Simulation summary

| Formula | Case | Theory | Remark | Isotropic component of the aluminum-27 hyperfine interaction [MHz] | ²⁷Al dipolar hyperfine coupling b (A_∥ = a_iso + 2b) [MHz] |
|---|---|---|---|---|---|
| aluminum nitride (AlN) | Ga_{Al}-Zn_{Al} pair, charge 0, spin 1/2, about Cs symmetry, nucleus: Al with 4 N at 1.87 to 1.90 Å, 1.9 Å from the atom with the most spin | PBEsol on HSE06 geometries | the isotropic part lacks core polarization | -15.1 | 0.49 |
| sapphire (alumina) | Ca_{Al}-N_{O} pair, charge +1, spin 1/2, about C1 symmetry, nucleus: Al with 4 O at 1.75 to 2.13 Å and 1 N at 1.88 Å, 1.88 Å from the atom with the most spin | r2SCAN on HSE06 geometries | this charge is never the stable one; the isotropic part lacks core polarization | -4.51 | 2.11 |